Calculated properties

CH$_{3}$N* → CH$_{3}$* + N* on Co/Si-terminated CoSi$_{2}$(110) was studied in harmonic transition-state theory on rev-vdW-DF2 (remark: this method missed its lab check on barriers), where its log10 k$_{f}$(200 °C) in s⁻¹ equals -11.3, its log10 k$_{f}$(300 °C) in s⁻¹ equals -7.0, its log10 k$_{f}$(400 °C) in s⁻¹ equals -4.1 and its log₁₀(k_−1/s⁻¹), reverse step, per site with θ = 1 for each reacting adsorbate, T = 300 °C equals -2.3.
the reaction PH3* → PH2* + H* on Si-terminated NiSi2(111) was studied in harmonic transition-state theory on rev-vdW-DF2 (remark: this method missed its lab check on barriers), where its log10 k$_{f}$(200 °C) in s⁻¹ equals 10.0, its log10 k$_{f}$(300 °C) in s⁻¹ equals 10.4, its log10 k$_{f}$(400 °C) in s⁻¹ equals 10.6, its log₁₀(k_−1/s⁻¹), reverse step, per site with θ = 1 for each reacting adsorbate, T = 300 °C equals 4.4 and its log10 of the reactive sticking coefficient at 300 °C equals -2.2.
the elementary step CH$_{3}$N(CH$_{2}$)NH$_{2}$* + * → CH$_{3}$NCH$_{2}$* + NH$_{2}$* on Mo(110) was studied in harmonic transition-state theory on r2SCAN+rVV10//rev-vdW-DF2 (remark: the same calculation in rev-vdW-DF2 missed its lab check on barriers), where its log10 k$_{f}$(200 °C) in s⁻¹ equals 9.3, its log10 k$_{f}$(300 °C) in s⁻¹ equals 10.0, its log10 k$_{f}$(400 °C) in s⁻¹ equals 10.5 and its log₁₀(k_−1/s⁻¹), reverse step, per site with θ = 1 for each reacting adsorbate, T = 300 °C equals -12.6.
the reaction AlO* → Al* + O* on Al-terminated RuAl(100) was studied in harmonic transition-state theory on rev-vdW-DF2 (remark: this method missed its lab check on barriers), where its log10 k$_{f}$(200 °C) in s⁻¹ equals 0.0, its log10 k$_{f}$(300 °C) in s⁻¹ equals 2.2, its log10 k$_{f}$(400 °C) in s⁻¹ equals 3.8 and its log₁₀(k_−1/s⁻¹), reverse step, per site with θ = 1 for each reacting adsorbate, T = 300 °C equals 9.4.
the reaction NH2* + NH* → NH3* + N* on N-terminated ε-TaN(10-11) was studied in harmonic transition-state theory on optB88-vdW//rev-vdW-DF2 (remark: the same calculation in rev-vdW-DF2 missed its lab check on barriers), where its log10 of the forward rate constant in s⁻¹ at 200 °C, per site at unit coverages equals -1.6, its log10 of the forward rate constant in s⁻¹ at 300 °C, per site at unit coverages equals 0.9, its log10 of the forward rate constant in s⁻¹ at 400 °C, per site at unit coverages equals 2.7 and its log₁₀(k_−1/s⁻¹), reverse step, per site with θ = 1 for each reacting adsorbate, T = 300 °C equals 10.7.
the elementary step SiCl(CH3)2* + * → SiClCH3* + CH3* on Ni(111) was studied in harmonic transition-state theory on rev-vdW-DF2 (remark: this method missed its lab check on barriers), where its log10 k$_{f}$(200 °C) in s⁻¹ equals 7.2, its log10 k$_{f}$(300 °C) in s⁻¹ equals 8.1, its log10 k$_{f}$(400 °C) in s⁻¹ equals 8.7 and its log₁₀(k_−1/s⁻¹), reverse step, per site with θ = 1 for each reacting adsorbate, T = 300 °C equals 6.9.
the dissociation of adsorbed CH$_{3}$CH into adsorbed CH$_{3}$C and H on Ru(0001) was studied in harmonic transition-state theory on RPBE//rev-vdW-DF2, where its log10 k$_{f}$(200 °C) in s⁻¹ equals 13.0, its log10 k$_{f}$(300 °C) in s⁻¹ equals 13.1, its log10 k$_{f}$(400 °C) in s⁻¹ equals 13.1 and its log₁₀(k_−1/s⁻¹), reverse step, per site with θ = 1 for each reacting adsorbate, T = 300 °C equals 6.1.
Within harmonic transition-state theory on optB88-vdW//rev-vdW-DF2, the reaction RhCp(CO)2* → Rh(cyclo[CCHCHCHCH])(CO)2* + H* on Rh(111) precovered with 10.2 O per nm² (surface cell area 1.57 nm²) (remark: the same calculation in rev-vdW-DF2 missed its lab check on clean surfaces' barriers; may be too fast, as any rise to the separated fragments isn't counted) is found to have a log10 k$_{f}$(200 °C) in s⁻¹ of -4.8, a log10 k$_{f}$(300 °C) in s⁻¹ of -1.7, a log10 k$_{f}$(400 °C) in s⁻¹ of 0.5 and a log10 γ (reaction probability per gas-phase collision with the surface, no blocking by the layer, 300 °C) of -1.0.